DFT results

CsNaBr2 (P4/nmm), +0.75% biaxial strain in the (001) plane by GGA-PBEsol -> energy relative to the unstrained cell 0.388 meV/atom, mean in-plane stress, positive in tension 0.239 GPa
Rh4NiCu (P3m1), -1.6% uniaxial deformation along [0001] by PET-OMat-S (machine-learned potential) -> energy relative to the unstrained cell 2.896 meV/atom, uniaxial stress, positive in tension -4.346 GPa
In2Al6Sb5As3 (P3m1), (0001) biaxial strain, ε = -1.5% by GGA-PBEsol -> energy relative to the unstrained cell 4.796 meV/atom, mean in-plane stress, positive in tension -1.846 GPa
Cd5S4Se (R3m), (0001) biaxial strain, ε = -1% by Stillinger-Weber (force field) -> energy relative to the unstrained cell 2.078 meV/atom, mean in-plane stress, positive in tension -1.351 GPa
NbW4Mo5 (P4/mmm), +2% uniaxial deformation along [001] by GGA-PBEsol (remark: doubtful) -> energy relative to the unstrained cell 8.002 meV/atom
hexagonal diamond Si (P63/mmc), +0.75% shear strain between [0001] and [1-100] by PET-OMat-S (machine-learned potential) -> energy relative to the unstrained cell 0.192 meV/atom, shear stress 0.406 GPa
Sn6GeSi5 (P3m1), +1.5% biaxial strain in the (11-20) plane by vdW-DF3-opt2 -> energy relative to the unstrained cell 3.183 meV/atom, mean in-plane stress, positive in tension 1.483 GPa
BiNbO4 (bismuth orthoniobate) (C2/c), (010) biaxial strain, ε = -0.75% by SevenNet-l3i5 (machine-learned potential) -> energy relative to the unstrained cell 1.105 meV/atom, mean in-plane stress, positive in tension -1.738 GPa